Crystal & Functional & Remark & Result \\
\hline
β-Al0.5In0.25Ga1.25O3/β-Al1.25Ga0.75O3 on β-Ga2O3(010) & a dielectric-dependent hybrid + SOC & - & barrier height for electrons going from the first layer to the second layer 1.043 eV; calculated band gap E$_g$ of the first layer 5.172 eV; calculated band gap E$_g$ of the second layer 6.367 eV \\
film of R$\bar{3}$c aluminum fluoride (01$\bar{1}$2) on R$\bar{3}$m barium hexafluorosilicate (10$\bar{1}$0) & r²SCAN+rVV10 & - & interfacial work of separation 0.69 J/m^2; d$_{min}$ (film–substrate) 1.85 angstrom; interface dipole (ID) 1.88 eV \\
film of C2/c lutetium niobate (010) on Pnna GeAsSe(001) & r²SCAN+rVV10 & - & interfacial work of separation 0.43 J/m^2; d$_{min}$ (film–substrate) 3.03 angstrom; interface dipole (ID) 0.53 eV \\
anatase-type titanium dioxide (001)/bismuth(0001) interface & r²SCAN+rVV10 & this method failed a lab check: a work of adhesion's change between two substrates & interfacial work of separation 0.39 J/m^2; W$_{adh}$ (upper limit 2 × metal surface energy) 0.39 J/m^2 \\
amorphous Ta0.6Hf0.4O2.3 on Ge7Sn & r²SCAN with hybrid band edges & a learned potential made the glass; this method failed its lab check & barrier height for electrons going from the semiconductor to the insulator 2.218 eV; barrier height for holes going from the semiconductor to the insulator 3.394 eV \\
phosphorene monolayer in contact with titanium nitride (100) & r²SCAN+rVV10 with HSE06 band edges & this method failed a lab check: a barrier's change between two contacts, against spectra & barrier height Φ$_{Bn}$ 0.18 eV; barrier height Φ$_{Bp}$ 1.337 eV \\
zinc metatitanate (10$\bar{1}$4)/CuAu(101) interface & r²SCAN+rVV10 & this method failed a lab check: a work of adhesion's change between two substrates & interfacial work of separation 0.87 J/m^2; W$_{adh}$ (upper limit 2 × metal surface energy) 0.87 J/m^2; equilibrium contact angle 112 degrees \\
h-BN monolayer in contact with vanadium diselenide & r²SCAN+rVV10 with HSE06 band edges & - & barrier height Φ$_{Bn}$ 4.043 eV; barrier height Φ$_{Bp}$ 1.578 eV \\
barium/cadmium sulfide (0001) stack & r²SCAN & - & interface energy per unit area -4.77 J/m^2 \\
LaScO3/SrZrO3 on LaScO3(001) & a dielectric-dependent hybrid + SOC & - & barrier height for holes going from the first layer to the second layer 0.536 eV; calculated band gap E$_g$ of the first layer 6.168 eV; calculated band gap E$_g$ of the second layer 5.902 eV \\
zirconium trialuminide/diamond(100) stack & r²SCAN & - & interface energy per unit area 3.74 J/m^2 \\
P4/mbm Nb$_3$Si$_2$(100)/P6$_3$mc cadmium selenide (10$\bar{1}$0) interface & r²SCAN+rVV10 with HSE06 band edges & this method failed a lab check: a barrier's change between two metals on one substrate & barrier height Φ$_{Bn}$ -0.21 eV; barrier height Φ$_{Bp}$ 1.67 eV \\
crystalline Mo$_3$NbC$_4$ on a-ZrO$_2$, with 7 interfacial O atoms per nm² & r²SCAN with HSE06 band edges & a learned potential made the glass; doubtful & barrier height Φ$_{Bp}$ 3.335 eV \\
Al3Cd on amorphous ZrO2 & r²SCAN with HSE06 band edges & a learned potential made the glass; doubtful & barrier height Φ$_{Bp}$ 4.297 eV \\
tungsten disulfide monolayer in contact with palladium ditelluride & r²SCAN+rVV10 & - & unrelaxed work of separation W$_{sep}$ 0.280 J/m^2; interfacial spacing 3.469 angstrom; WF of the contact 4.794 eV; shift of the vacuum level caused by the 2D overlayer 0.003 eV \\
film of P6/mmm SrAg$_5$(10$\bar{1}$0) on P$\bar{3}$m1 SrZn$_2$P$_2$(0001) & r²SCAN+rVV10 & this method failed a lab check: work of separation & interfacial work of separation 1.10 J/m^2 \\